Computed values

BiCo3O6 in Cmcm, no spin
functional: r2SCAN+rVV10
crystallographic density Dx: 7.14 g/cm³
cohesive energy per atom: 4.78 eV atom⁻¹

ThCu2Sn2 in P4/nmm
functional: DFT-r2SCAN
incompressibility: 102 GPa

LuOF in P4/nmm, No. 129
functional: DFT-r2SCAN
atomic volume: 13.2 Å³ per atom

ordered Na₀.₇₅Li₀.₂₅ReO₄ in P-1, No. 2
functional: DFT-HSE06
theoretical minimum vertical gap between the valence and conduction bands: 6.16 eV
theoretical Eg^SOC: 6.06 eV
crystallographic density Dx: 4.40 g/cm³
energy relative to the most stable decomposition products: 7 meV atom⁻¹

TiFeRuAl in P4/nmm
functional: DFT-r2SCAN
enthalpy of formation: -0.55 eV atom⁻¹

RhAs3 in Im-3
functional: DFT-PBE
enthalpy of formation: -0.44 eV atom⁻¹

Cr₂Mo₂Si₂N₇ in P-3m1, No. 164
functional: DFT-r2SCAN
crystallographic density Dx: 5.79 g/cm³
cohesive energy per atom: 5.61 eV atom⁻¹
N(EF): 0.17 per eV per atom

Na₃Ni₁₁Co₃O₂₈ in P1, No. 1
functional: r2SCAN+rVV10
incompressibility: 87 GPa